First-principles data

We ran PBEsol on an ultrathin sheet of BiSbTe3 (strained -3% along both in-plane axes) and found that its E_strain is 14.90 meV/atom and its avg. in-plane σ_2D (tension > 0) is -2.542 N/m.